Formula; Space group; Case; Method; Remark; Result
Nb3Mo3Al2C4; P3m1; neutral Al interstitial, 48-atom cell; r2SCAN meta-GGA; -; largest displacement of a host atom 0.882 Å
MnKCl3; P21/m, No. 11; neutral native Mn interstitial, cell size N_atoms = 30; LDA+U; not the ground state; "net spin magnetization integrated over the cell 33 Bohr magnetons; maximum atom-resolved spin moment 4.718 Bohr magnetons"